Simulation summary

HfTaB4 (Cmcm) was studied in r2SCAN, where its calculated band-gap energy equals 0.00 eV.
CaSc2TeO7 (Cmcm) was studied in HSE06, where its calculated band-gap energy equals 3.91 eV.
Within HSE06, V16Mo16O87Se (Cm) is found to have a calculated band-gap energy of 1.31 eV.
Within r2SCAN, Th6PtCd2 (P-62m) is found to have a calculated band-gap energy of 0.00 eV.
Within r2SCANh, Ca7PtTa16O48 (I4/mmm) is found to have a calculated band-gap energy of 2.87 eV.
fluorite-type SrF2 was studied in HSE06, where its calculated band-gap energy equals 9.03 eV.
LiCa3YMg3SeS7 (R3m) was studied in DD-r2SCANH with spin-orbit coupling, where its calculated band-gap energy equals 3.98 eV.
Within HSE06, BaB2S (P4/nmm) is found to have a calculated band-gap energy of 0.92 eV.
Within r2SCAN+rVV10, BaLa3SbTe3 (P4/mmm) is found to have a calculated band-gap energy of 0.00 eV.
Within HSE06, InGaAl2Sb4 (I-42m) is found to have a calculated band-gap energy of 1.20 eV.
Within DD-r2SCANH with spin-orbit coupling, TaCu3Po3Se (R3m) is found to have a calculated band-gap energy of 1.22 eV.
Within r2SCAN, Ni21Cd5In9Sb7 (P3) is found to have a calculated band-gap energy of 0.00 eV.
Zn4Ta3NF20 (C2/m) was studied in r2SCAN, where its calculated band-gap energy equals 4.06 eV.
Mg4ZnO5 (Cmmm) was studied in r2SCAN, where its calculated band-gap energy equals 3.36 eV.
Within HSE06+D3, P2O3 (P-1) is found to have a calculated band-gap energy of 1.79 eV.
Within HSEsol, LiCuCdSiSe4 (I-4) is found to have a calculated band-gap energy of 2.43 eV.